HfCuGeAs (space group P4/nmm, #129) | DFT-r2SCAN | ρ_calc 9.89 g/cm^3 | ΔE vs. competing phases 19 meV atom⁻¹ | cohesive energy 4.81 eV per atom | electronic density of states at the Fermi level N(E_F) 0.13 per eV per atom
Co2Sc2O3Se2 (space group Immm) | DFT-r2SCAN | ρ_calc 4.90 g/cm^3 | ΔE vs. competing phases 277 meV atom⁻¹ | cohesive energy 5.45 eV per atom
YAlCO (space group R-3m, #166) | DFT-r2SCAN | ρ_calc 4.47 g/cm^3 | ΔE vs. competing phases 19 meV atom⁻¹ | cohesive energy 6.39 eV per atom
Ti5MoN6 (space group P63/mmc, #194) | DFT-r2SCAN | ρ_calc 6.07 g/cm^3 | ΔE vs. competing phases 60 meV atom⁻¹ | cohesive energy 6.46 eV per atom | electronic density of states at the Fermi level N(E_F) 0.48 per eV per atom
PtAg2 (space group P-3m1, #164) | OFR2 | ρ_calc 14.24 g/cm^3 | electronic density of states at the Fermi level N(E_F) 0.36 per eV per atom
CaCo2As2 (space group I4/mmm, #139) | DFT-r2SCAN | ρ_calc 6.32 g/cm^3 | ΔE vs. competing phases -3 meV atom⁻¹ | cohesive energy 4.04 eV per atom | electronic density of states at the Fermi level N(E_F) 0.43 per eV per atom
TlI-type stannous sulfide | r²SCAN+rVV10 | ρ_calc 5.25 g/cm^3 | ΔE vs. competing phases 23 meV atom⁻¹ | cohesive energy 3.77 eV per atom [measured: SnS (GeS type, Pnma): density 5.19 g/cm³ (X-ray density, X-ray diffraction); SnS (Pnma): cohesive energy 682 kJ/mol (heats of formation)]
CrCoIr2 (space group Pmm2, #25) | DFT-r2SCAN | ρ_calc 15.82 g/cm^3 | ΔE vs. competing phases 113 meV atom⁻¹ | cohesive energy 5.69 eV per atom | electronic density of states at the Fermi level N(E_F) 0.73 per eV per atom
Si2(CN2)N2 (space group Aea2, #41) | DFT-r2SCAN | ρ_calc 2.23 g/cm^3 | ΔE vs. competing phases 85 meV atom⁻¹ | cohesive energy 5.93 eV per atom
NiCrTiS4 (space group Imma, #74) | r²SCANh | ρ_calc 3.92 g/cm^3 | ΔE vs. competing phases 2 meV atom⁻¹
iron titanium trioxide (FeTiO3) (space group Cc, #9) | r²SCAN+U | ρ_calc 4.78 g/cm^3 | ΔE vs. competing phases 25 meV atom⁻¹ [measured: FeTiO3 (ilmenite, R-3): density 4.7 g/cm³ (from specific gravity)]
V3MoO6 (space group R3, #146) | r²SCAN+U+rVV10 | ρ_calc 5.44 g/cm^3 | ΔE vs. competing phases 14 meV atom⁻¹
Hf2CoAl8 (space group P4/mmm, #123) | DFT-r2SCAN | ρ_calc 5.92 g/cm^3 | ΔE vs. competing phases 6 meV atom⁻¹ | cohesive energy 4.63 eV per atom | electronic density of states at the Fermi level N(E_F) 0.29 per eV per atom
Zr4Zn2O (space group Pbam, #55) | DFT-r2SCAN | ρ_calc 6.52 g/cm^3 | ΔE vs. competing phases 234 meV atom⁻¹ | cohesive energy 4.89 eV per atom | electronic density of states at the Fermi level N(E_F) 0.77 per eV per atom
Mg3WN4 (space group I4/mmm, #139) | DFT-r2SCAN | ρ_calc 6.56 g/cm^3 | ΔE vs. competing phases 188 meV atom⁻¹ | cohesive energy 4.92 eV per atom | electronic density of states at the Fermi level N(E_F) 0.10 per eV per atom
Mg2O(SO4) (space group C2/m, #12) | DFT-r2SCAN | ρ_calc 2.64 g/cm^3 | ΔE vs. competing phases 50 meV atom⁻¹ | cohesive energy 4.86 eV per atom